Computed values

Formula	Space group	Method	Remark	Result
BaLaCuTeSe$_{2}$	Cmcm	r2SCAN + spin-orbit coupling	The undoped crystal's own electrons and holes change the coefficient by 10 μV/K or more up to 10¹⁸ per cm³ at 900 K, and the second set's often at heavier doping and lower temperature too. Those values hang on the gap, and on giving electrons and holes the same relaxation time. r2SCAN usually makes a gap too narrow. HSE06 gives these bands a gap of 1.56 eV	undoped Seebeck coefficient at 600 K -221 μV/K; undoped Seebeck coefficient at 900 K -249 μV/K
Ba$_{2}$ZrTaS$_{6}$ (barium zirconium tantalum sulfide)	P2$_{1}$/c	r2SCAN + spin-orbit coupling	The undoped crystal's own electrons and holes change the coefficient by 10 μV/K or more up to 10²¹ per cm³ at 300 K, up to 10²¹ at 600 K and up to 10²¹ at 900 K, and the second set's often at heavier doping and lower temperature too. Those values, of which some even have their sign reversed, hang on the overlap, and on giving electrons and holes the same relaxation time. r2SCAN can close a real gap. HSE06 gives these bands no gap	undoped Seebeck coefficient along the best-conducting direction at room temperature -10 μV/K; undoped Seebeck coefficient along the best-conducting direction at 600 K -19 μV/K; undoped Seebeck coefficient along the best-conducting direction at 900 K -28 μV/K; intrinsic Seebeck coefficient along the second most conductive axis at room temperature -11 μV/K; intrinsic Seebeck coefficient along the second most conductive axis at 600 K -21 μV/K; intrinsic Seebeck coefficient along the second most conductive axis at 900 K -30 μV/K
SmAgPb intermetallic	P6$_{3}$mc	HSE06	-	undoped Seebeck coefficient at room temperature -14 μV/K; undoped Seebeck coefficient at 600 K -24 μV/K; undoped Seebeck coefficient at 900 K -28 μV/K
Ge$_{2}$Sb$_{2}$Te$_{5}$	Cm	HSE06 + spin-orbit coupling	-	intrinsic Seebeck coefficient along the least conductive principal axis at room temperature 20 μV/K; intrinsic Seebeck coefficient along the least conductive principal axis at 600 K 66 μV/K; intrinsic Seebeck coefficient along the least conductive principal axis at 900 K 98 μV/K